With GGA-PBEsol, we obtain for a S-on-O substitution (SO) (site 2 of 4) in SnTi3O8 in P2 (substitution level 1/16) a substitution energy of 4.30 eV.

With MACE-MPA-0 (machine-learned potential), we obtain for a Hf-on-Ti substitution (HfTi) (site 1 of 2) in ordered Zr0.25Ti0.75N in Pmmm (substitution level 1/12) a substitution energy of -0.23 eV.

Calculations on a Br-on-S substitution (BrS) in CuAu-ordered copper indium sulfide in P-4m2 (substitution level 1/16) with N12 yield a substitution energy of 1.17 eV.

With r2SCAN+rVV10, we obtain for Se substituting for S (site 6 of 6) in MgPb3Sn2S6 in P3m1 (1 in 18) (remark: doubtful: it includes the strain energy of another functional's geometry) a substitution energy of 0.39 eV.

Calculations on a Cl-on-Br substitution (ClBr) (next to 2 K, 3 Rb and 1 Tl) in TlKRb2Br4 in P2/m (substitution level 1/16) with TM (remark: doubtful: it includes the strain energy of another functional's geometry) yield a substitution energy of -0.21 eV.

Calculations on Sn substituting for Bi (site 1 of 4) in BiBr in P-1 (1 in 16) with r2SCAN+D3(BJ) yield a substitution energy of 0.37 eV.

Calculations on Ge substituting for In in InAlSb2 in R3m (under -1% of biaxial strain in the (0001) plane ({111} on the underlying cubic axes), 1 in 7) with r2SCAN+rVV10 (remark: doubtful: it includes the strain energy of another functional's geometry) yield a substitution energy of 1.03 eV.

With r²SCAN, we obtain for In substituting for Al in V2Ir3Al in P4/mmm (1 in 4) a substitution energy of 2.45 eV.

Calculations on a Cu-on-Pd substitution (CuPd) (site 4 of 4) in In2Pd9Y in P4/mmm (substitution level 1/18) with GGA-PBEsol yield a substitution energy of 0.30 eV.

With PBEsol+D3(BJ), we obtain for a Te-on-Se substitution (TeSe) (site 1 of 3) in a sheet of GaSe (gallium(II) selenide) (substitution level 1/18) (remark: doubtful: it includes the strain energy of another functional's geometry) a substitution energy of 0.59 eV.

Calculations on a Cl-on-N substitution (ClN) in AlN (aluminum nitride) (substitution level 1/36) with SG4 yield a substitution energy of 7.43 eV.

Calculations on a Ru-on-Ni substitution (RuNi) in δ-Ni2Al3 (substitution level 1/12) with r²SCAN yield a substitution energy of 0.54 eV.

Calculations on a P-on-N substitution (PN) (site 4 of 4) in Nb2TaN3 in P-3m1 (substitution level 1/24) with r²SCAN yield a substitution energy of 3.90 eV.

Calculations on a S-on-N substitution (SN) (next to 6 Ti) in Hf2Ti5C2N5 in P-1 (substitution level 1/10) with MACE-MPA-0 (machine-learned potential) yield a substitution energy of 1.85 eV.

Calculations on a Pt-on-Sn substitution (PtSn) in CoSn2 (cobalt distannide) in I4/mcm (substitution level 1/16) with HSE (remark: doubtful: this method may have relaxed the cell to another structure than the given one) yield a substitution energy of -0.05 eV.

Calculations on Re substituting for Mo in MoNi2Si3 in R3m (1 in 4) with r²SCAN yield a substitution energy of 0.61 eV.

Calculations on an Au-on-Li substitution (AuLi) in Ta4SrLi3O12 in Im-3 (substitution level 1/6) with r²SCAN yield a substitution energy of 5.41 eV.

With MACE-MPA-0 (machine-learned potential), we obtain for a Nb-on-Ta substitution (NbTa) in Ru3WTa4 in I4/mmm (substitution level 1/16) a substitution energy of 0.23 eV.

Calculations on a Mn-on-Ru substitution (MnRu) in RuCrTa2 in Fm-3m (substitution level 1/8) with MACE-MPA-0 (machine-learned potential) yield a substitution energy of 0.19 eV.

Calculations on Al substituting for Pt (next to 9 Cu and 3 Pt) in PtCu in Pmc21 (1 in 12) with GGA-PBEsol yield a substitution energy of -1.33 eV.

Calculations on a Sb-on-Ge substitution (SbGe) in Cd2SrGe2 in I4/mmm (substitution level 1/10) with HSE yield a substitution energy of -0.04 eV.

Calculations on a Ga-on-Co substitution (GaCo) in Al4Ni3Co in C2/m (substitution level 1/4) with MACE-MPA-0 (machine-learned potential) yield a substitution energy of 1.89 eV.

Calculations on a Ti-on-Nb substitution (TiNb) in CuRuNb in I4mm (substitution level 1/9) with r²SCAN yield a substitution energy of -0.82 eV.

Calculations on a Mo-on-As substitution (MoAs) in tetragonal Cu3AsS4 (substitution level 1/4) with TM (remark: doubtful: it includes the strain energy of another functional's geometry) yield a substitution energy of -0.85 eV.